Calculated properties

Q: What does r²SCAN+rVV10 give for AlCl3 adsorbed on graphite(0001) (coverage 0.77 × 10¹⁴ cm⁻², molecular state) (remark: not checked against measurements)?
A: The Ead referenced to 0.5 Al2Cl6 is 0.15 eV.

Q: What does HSE06-D3//r²SCAN+rVV10 give for AlMe2Cl adsorbed on bare hexagonal La2O3(0001) (coverage 0.83 × 10¹⁴ cm⁻², molecular state) (remark: not checked against measurements)?
A: The adsorption energy relative to half a free dimethylaluminium chloride molecule, [AlMe2Cl]2 is -2.46 eV.